{"compound": "rhombohedral SrMg2Zn2In2", "space_group": "R-3m", "method": "DFT (r2SCAN)", "nearest neighbours (Zn–In) [Å]": 2.67, "nearest neighbours (Mg–Zn) [Å]": 3.01, "nearest neighbours (Sr–In) [Å]": 3.53}
{"compound": "Zr2C", "space_group": "Pnma", "method": "DFT (r2SCAN)", "volume [Å³ per atom]": 17.3}
{"compound": "orthorhombic Cu5ZnAl", "space_group": "Cmcm", "method": "DFT (r2SCAN)", "reflectance (450 nm) [%]": 49, "reflectance (550 nm) [%]": 72, "reflectance (633 nm) [%]": 79, "reflectance (650 nm) [%]": 80}
{"compound": "LaNiAl5", "space_group": "P4/mmm", "method": "DFT (r2SCAN)", "permittivity at 633 nm (ε1)": 7.3, "permittivity at 633 nm (ε2)": 21}
{"compound": "hexagonal CaLaNi6Pd2B2", "space_group": "P6/mmm", "method": "DFT (r2SCAN)", "elastic constant (C11) [GPa]": 242, "elastic constant (C12) [GPa]": 111, "elastic constant (C13) [GPa]": 91.7, "elastic constant (C33) [GPa]": 280, "elastic constant (C44) [GPa]": 57.3}
{"compound": "rhombohedral Ni3Cr2Ti(PO4)6", "space_group": "R3", "method": "r2SCAN+U", "nearest neighbours (P–O) [Å]": 1.49, "nearest neighbours (Ti–O) [Å]": 1.85, "nearest neighbours (Ni–O) [Å]": 1.94, "nearest neighbours (Cr–O) [Å]": 2.02}
{"compound": "RbLaTiO4", "space_group": "P4/nmm", "method": "DFT (r2SCAN)", "calculated band gap [eV]": 2.85}
{"compound": "cubic Y2RhCu", "space_group": "Fm-3m", "method": "DFT (r2SCAN)", "formation energy [eV per atom]": -0.55}
{"compound": "LiBiO2", "space_group": "P4/nmm", "method": "r2SCAN+rVV10", "mean electron effective mass [electron masses]": 0.23}
{"compound": "orthorhombic RbCdPuTe3", "space_group": "Cmcm", "method": "r2SCAN+rVV10", "magnetisation [T]": 0.27}
{"compound": "orthorhombic LiNiPdO4", "space_group": "Imma", "method": "hybrid DFT (HSE06)", "sizes of the largest moments within atomic spheres (Ni) [μB]": 0.90}
{"compound": "tetragonal Sr2Ca8Mg", "space_group": "P4/mmm", "method": "DFT (r2SCAN)", "mean Bader basin volume (Sr) [Å³]": 31.9, "mean Bader basin volume (Ca) [Å³]": 43.6, "mean Bader basin volume (Mg) [Å³]": 82.2}
{"compound": "monoclinic C10H4N2S4", "space_group": "P21/c", "method": "r2SCAN+rVV10", "bulk over shear modulus": 1.85, "longitudinal sound speed [km/s]": 3.51, "transverse sound speed [km/s]": 1.97, "mean sound speed [km/s]": 2.19, "Debye temperature [K]": 274, "minimum lattice thermal conductivity [W/(m K)]": 0.73}
{"compound": "MgSn(CO3)2", "space_group": "R-3", "method": "DFT (r2SCAN)", "bulk over shear modulus": 2.44, "longitudinal sound speed [km/s]": 6.10, "transverse sound speed [km/s]": 3.14, "mean sound speed [km/s]": 3.52, "Debye temperature [K]": 465, "minimum lattice thermal conductivity [W/(m K)]": 1.4}
{"compound": "hexagonal Cu6AuSi", "space_group": "P-6m2", "method": "DFT (r2SCAN)", "width of hyperbolic range [eV]": 0.00, "mean interband ε2 from 800 to 2500 nm": 57}
{"compound": "monoclinic ordered Mg0.5Zn1.5Pd", "space_group": "C2/m", "method": "DFT (r2SCAN)", "reflectance (450 nm) [%]": 55, "reflectance (550 nm) [%]": 67, "reflectance (633 nm) [%]": 73, "reflectance (650 nm) [%]": 74}